DFT results

Q: What does r2SCAN+SOC give for Fe2Rh [#139]?
A: The orbital moments (spins along c, Fe) is 0.059 μB, the orbital moments (spins along c, Rh) is 0.061 μB, the orbital moments (spins along a, Fe) is 0.060 μB and the orbital moments (spins along a, Rh) is 0.068 μB.